Computed values

According to MACE-MPA-0 (machine-learned potential), gamma′-AlNi3 has an energy of mixing from Al and Ni in the Fm-3m structure of -426.2 meV/atom.